Relaxed structures from a DFT study of a neutral Sn atom on Ge's site in clean Ge(001)-2×1, strained by −3.0% in its plane

They can include metastable forms and reference structures, such as a clean host or a free molecule. Learned potentials proposed many of the starting structures, and made any amorphous part.

A slab (Ge111H16Sn), relaxed in r2SCAN+rVV10 with the first 32 atoms held:
128
Lattice="10.975 0 0 0 10.975 0 0 0 32.5" pbc="T T F"
H 3.304 0.56 6
H 8.791 0.56 6
H 4.928 2.184 6
H 10.415 2.184 6
H 0.56 3.304 6
H 6.047 3.304 6
H 2.184 4.928 6
H 7.671 4.928 6
H 3.304 6.047 6
H 8.791 6.047 6
H 4.928 7.671 6
H 10.415 7.671 6
H 0.56 8.791 6
H 6.047 8.791 6
H 2.184 10.415 6
H 7.671 10.415 6
Ge 4.116 1.372 7.026
Ge 9.603 1.372 7.026
Ge 1.372 4.116 7.026
Ge 6.859 4.116 7.026
Ge 4.116 6.859 7.026
Ge 9.603 6.859 7.026
Ge 1.372 9.603 7.026
Ge 6.859 9.603 7.026
Ge 0 0 8.47
Ge 5.487 0 8.47
Ge 2.744 2.744 8.47
Ge 8.231 2.744 8.47
Ge 0 5.487 8.47
Ge 5.487 5.487 8.47
Ge 2.744 8.231 8.47
Ge 8.231 8.231 8.47
Ge 1.371 1.371 9.905
Ge 6.859 1.375 9.909
Ge 4.118 4.114 9.909
Ge 9.6 4.117 9.903
Ge 1.373 6.86 9.911
Ge 6.86 6.856 9.903
Ge 4.115 9.603 9.905
Ge 9.604 9.603 9.911
Ge 2.743 0 11.346
Ge 10.968 2.742 11.339
Ge 8.233 5.49 11.347
Ge 5.485 8.224 11.339
Ge 8.233 0.006 11.351
Ge 5.486 2.742 11.358
Ge 2.751 5.489 11.351
Ge 0.001 8.232 11.358
Ge 4.109 1.365 12.798
Ge 9.608 1.376 12.799
Ge 1.366 4.112 12.772
Ge 6.865 4.12 12.793
Ge 4.122 6.862 12.799
Ge 9.6 6.857 12.798
Ge 1.378 9.608 12.798
Ge 6.854 9.598 12.772
Ge 0.012 0.011 14.246
Ge 2.719 2.739 14.223
Ge 8.234 2.75 14.241
Ge 0.007 5.477 14.227
Ge 5.503 5.495 14.243
Ge 2.749 8.235 14.244
Ge 8.226 8.247 14.225
Ge 5.476 10.944 14.226
Ge 6.854 1.345 15.642
Ge 4.093 4.118 15.641
Ge 1.378 1.375 15.714
Ge 9.626 4.11 15.687
Ge 1.368 6.86 15.67
Ge 6.868 6.887 15.688
Ge 4.113 9.595 15.714
Ge 9.606 9.61 15.67
Ge 5.413 2.673 17.032
Ge 8.231 0.007 17.108
Ge 2.745 5.49 17.105
Ge 8.306 5.556 17.096
Ge 0.008 8.245 17.113
Ge 0.001 2.742 17.171
Ge 5.491 8.227 17.171
Ge 2.736 10.963 17.174
Ge 9.605 1.328 18.594
Ge 4.124 1.369 18.592
Ge 1.397 4.139 18.578
Sn 6.837 4.094 18.605
Ge 4.078 6.851 18.59
Ge 9.65 6.894 18.593
Ge 1.349 9.584 18.595
Ge 6.885 9.627 18.579
Ge 5.553 0.044 20.043
Ge 2.758 2.766 20.027
Ge 0.063 5.529 20.043
Ge 2.717 8.218 20.033
Ge 8.244 8.25 20.027
Ge 8.294 2.646 20.128
Ge 5.349 5.508 20.138
Ge 10.929 10.913 20.054
Ge 1.337 1.383 21.393
Ge 9.645 4.14 21.427
Ge 6.82 6.894 21.419
Ge 4.124 9.626 21.385
Ge 6.893 1.353 21.616
Ge 4.059 4.081 21.616
Ge 1.404 6.872 21.584
Ge 9.578 9.565 21.585
Ge 2.738 0.022 22.791
Ge 8.217 5.509 22.802
Ge 0.008 2.759 22.879
Ge 5.469 8.273 22.866
Ge 5.493 2.732 23.057
Ge 2.73 5.479 23.101
Ge 0.005 8.217 23.057
Ge 8.237 10.939 23.1
Ge 4.15 1.223 24.42
Ge 6.874 4.221 24.399
Ge 9.635 6.712 24.429
Ge 1.392 9.713 24.391
Ge 9.795 1.255 24.472
Ge 1.224 4.176 24.509
Ge 4.303 6.757 24.465
Ge 6.709 9.654 24.498
Ge 8.969 3.376 25.249
Ge 2.053 2.049 25.268
Ge 7.53 7.524 25.27
Ge 3.489 8.879 25.255
Ge 0.445 0.304 26.107
Ge 10.555 5.114 26.124
Ge 5.917 5.79 26.103
Ge 5.085 10.62 26.129

A slab (Ge111H16Sn), relaxed in r2SCAN+rVV10 with the first 32 atoms held:
128
Lattice="10.975 0 0 0 10.975 0 0 0 32.5" pbc="T T F"
H 3.304 0.56 6
H 8.791 0.56 6
H 4.928 2.184 6
H 10.415 2.184 6
H 0.56 3.304 6
H 6.047 3.304 6
H 2.184 4.928 6
H 7.671 4.928 6
H 3.304 6.047 6
H 8.791 6.047 6
H 4.928 7.671 6
H 10.415 7.671 6
H 0.56 8.791 6
H 6.047 8.791 6
H 2.184 10.415 6
H 7.671 10.415 6
Ge 4.116 1.372 7.026
Ge 9.603 1.372 7.026
Ge 1.372 4.116 7.026
Ge 6.859 4.116 7.026
Ge 4.116 6.859 7.026
Ge 9.603 6.859 7.026
Ge 1.372 9.603 7.026
Ge 6.859 9.603 7.026
Ge 0 0 8.47
Ge 5.487 0 8.47
Ge 2.744 2.744 8.47
Ge 8.231 2.744 8.47
Ge 0 5.487 8.47
Ge 5.487 5.487 8.47
Ge 2.744 8.231 8.47
Ge 8.231 8.231 8.47
Ge 1.372 1.373 9.91
Ge 6.863 1.357 9.905
Ge 4.116 4.116 9.914
Ge 9.617 4.111 9.899
Ge 1.358 6.863 9.905
Ge 6.859 6.859 9.908
Ge 4.111 9.617 9.899
Ge 9.603 9.603 9.916
Ge 5.487 2.72 11.341
Ge 2.72 5.487 11.342
Ge 8.255 5.488 11.33
Ge 5.488 8.256 11.33
Ge 2.741 0.002 11.357
Ge 0.002 2.742 11.357
Ge 10.972 8.233 11.368
Ge 8.233 10.972 11.369
Ge 6.934 4.05 12.73
Ge 4.05 6.935 12.73
Ge 4.111 1.368 12.81
Ge 9.62 1.364 12.81
Ge 1.369 4.111 12.811
Ge 9.596 6.854 12.811
Ge 1.364 9.62 12.811
Ge 6.855 9.597 12.812
Ge 0.004 0.004 14.262
Ge 2.712 2.711 14.262
Ge 8.262 2.736 14.253
Sn 5.493 5.493 14.267
Ge 10.97 5.483 14.255
Ge 8.239 8.238 14.264
Ge 2.736 8.262 14.253
Ge 5.483 10.971 14.255
Ge 1.358 1.355 15.732
Ge 6.86 1.378 15.681
Ge 9.608 4.121 15.725
Ge 1.375 6.863 15.68
Ge 4.124 9.606 15.725
Ge 9.608 9.61 15.688
Ge 4.035 4.037 15.771
Ge 6.931 6.928 15.818
Ge 8.225 0.003 17.124
Ge 0.003 8.232 17.125
Ge -0.001 2.745 17.186
Ge 5.488 2.718 17.154
Ge 2.711 5.488 17.153
Ge 8.264 5.487 17.217
Ge 5.489 8.261 17.216
Ge 2.749 10.972 17.186
Ge 4.14 1.375 18.626
Ge 9.577 1.352 18.599
Ge 1.375 4.135 18.628
Ge 6.842 4.093 18.608
Ge 4.093 6.836 18.602
Ge 9.649 6.883 18.626
Ge 1.358 9.576 18.603
Ge 6.883 9.644 18.629
Ge 5.47 5.471 20.047
Ge 10.957 10.957 20.038
Ge 5.506 0.019 20.079
Ge 8.18 2.688 20.061
Ge 2.798 2.795 20.059
Ge 0.019 5.506 20.079
Ge 2.695 8.174 20.06
Ge 8.289 8.285 20.061
Ge 1.375 1.396 21.398
Ge 9.569 4.107 21.414
Ge 6.866 6.886 21.402
Ge 4.089 9.587 21.414
Ge 6.843 1.351 21.607
Ge 4.147 4.137 21.593
Ge 1.362 6.831 21.606
Ge 9.637 9.627 21.592
Ge 2.722 0.005 22.828
Ge 10.97 2.757 22.832
Ge 8.207 5.494 22.837
Ge 5.482 8.241 22.841
Ge 5.493 2.744 23.078
Ge 2.758 5.481 23.08
Ge 0.007 8.228 23.073
Ge 8.243 10.971 23.075
Ge 3.981 1.393 24.432
Ge 9.579 1.508 24.444
Ge 9.471 6.884 24.436
Ge 1.445 3.95 24.451
Ge 7.014 4.055 24.462
Ge 4.093 6.991 24.453
Ge 6.936 9.44 24.454
Ge 1.529 9.541 24.453
Ge 0.712 0.678 25.264
Ge 10.307 4.776 25.256
Ge 6.201 6.166 25.275
Ge 4.819 10.26 25.251
Ge 2.393 2.344 26.114
Ge 8.632 3.108 26.112
Ge 7.885 7.836 26.118
Ge 3.14 8.597 26.112

A slab (Ge111H16Sn), relaxed in r2SCAN+rVV10 with the first 32 atoms held:
128
Lattice="10.975 0 0 0 10.975 0 0 0 32.5" pbc="T T F"
H 3.304 0.56 6
H 8.791 0.56 6
H 4.928 2.184 6
H 10.415 2.184 6
H 0.56 3.304 6
H 6.047 3.304 6
H 2.184 4.928 6
H 7.671 4.928 6
H 3.304 6.047 6
H 8.791 6.047 6
H 4.928 7.671 6
H 10.415 7.671 6
H 0.56 8.791 6
H 6.047 8.791 6
H 2.184 10.415 6
H 7.671 10.415 6
Ge 4.116 1.372 7.026
Ge 9.603 1.372 7.026
Ge 1.372 4.116 7.026
Ge 6.859 4.116 7.026
Ge 4.116 6.859 7.026
Ge 9.603 6.859 7.026
Ge 1.372 9.603 7.026
Ge 6.859 9.603 7.026
Ge 0 0 8.47
Ge 5.487 0 8.47
Ge 2.744 2.744 8.47
Ge 8.231 2.744 8.47
Ge 0 5.487 8.47
Ge 5.487 5.487 8.47
Ge 2.744 8.231 8.47
Ge 8.231 8.231 8.47
Ge 1.372 1.373 9.91
Ge 6.864 1.358 9.906
Ge 4.116 4.116 9.914
Ge 9.617 4.112 9.899
Ge 1.358 6.864 9.905
Ge 6.858 6.859 9.908
Ge 4.111 9.618 9.899
Ge 9.602 9.602 9.916
Ge 5.487 2.72 11.342
Ge 2.72 5.486 11.342
Ge 8.255 5.489 11.33
Ge 5.487 8.255 11.33
Ge 2.742 0.003 11.357
Ge 0.001 2.741 11.357
Ge 10.972 8.233 11.369
Ge 8.233 10.972 11.369
Ge 6.934 4.051 12.729
Ge 4.05 6.933 12.731
Ge 4.112 1.368 12.811
Ge 9.62 1.363 12.811
Ge 1.367 4.111 12.81
Ge 9.597 6.854 12.812
Ge 1.364 9.621 12.81
Ge 6.853 9.596 12.811
Ge 0.012 0.011 14.264
Ge 2.719 2.72 14.261
Ge 8.254 2.729 14.252
Sn 5.503 5.501 14.268
Ge 10.964 5.476 14.257
Ge 8.246 8.247 14.263
Ge 2.728 8.255 14.252
Ge 5.476 10.963 14.257
Ge 1.369 1.365 15.732
Ge 6.852 1.372 15.681
Ge 9.599 4.111 15.725
Ge 1.367 6.856 15.681
Ge 4.115 9.595 15.725
Ge 9.615 9.619 15.688
Ge 4.042 4.047 15.77
Ge 6.943 6.938 15.819
Ge 8.229 0.009 17.125
Ge 10.971 8.228 17.125
Ge 0.001 2.745 17.187
Ge 5.481 2.714 17.154
Ge 2.715 5.493 17.153
Ge 8.264 5.484 17.218
Ge 5.49 8.26 17.217
Ge 2.748 10.97 17.187
Ge 9.586 1.35 18.605
Ge 4.142 1.366 18.631
Ge 1.374 4.142 18.624
Ge 6.834 4.092 18.602
Ge 4.101 6.834 18.609
Ge 9.651 6.874 18.631
Ge 1.35 9.577 18.598
Ge 6.882 9.651 18.624
Ge 8.212 2.728 20.046
Ge 2.759 2.761 20.046
Ge 2.726 8.213 20.046
Ge 8.25 8.251 20.046
Ge 5.546 0.051 20.094
Ge 5.438 5.429 20.062
Ge 0.059 5.538 20.094
Ge 10.926 10.917 20.055
Ge 1.337 1.371 21.401
Ge 9.592 4.147 21.414
Ge 6.827 6.861 21.401
Ge 4.112 9.627 21.414
Ge 6.898 1.4 21.607
Ge 4.098 4.08 21.594
Ge 1.418 6.88 21.607
Ge 9.587 9.57 21.592
Ge 2.731 0.029 22.834
Ge 10.943 2.75 22.834
Ge 8.214 5.518 22.84
Ge 5.456 8.232 22.84
Ge 5.5 2.742 23.08
Ge 2.761 5.474 23.08
Ge 0.014 8.226 23.074
Ge 8.245 10.964 23.075
Ge 1.247 4.121 24.43
Ge 6.848 4.246 24.446
Ge 6.735 9.61 24.43
Ge 1.363 9.731 24.438
Ge 4.2 1.202 24.455
Ge 9.774 1.285 24.463
Ge 9.69 6.692 24.456
Ge 4.29 6.769 24.471
Ge 2.085 2.018 25.26
Ge 8.958 3.403 25.257
Ge 7.575 7.507 25.261
Ge 3.47 8.889 25.257
Ge 0.416 0.345 26.119
Ge 10.633 5.074 26.109
Ge 5.906 5.835 26.131
Ge 5.144 10.561 26.108
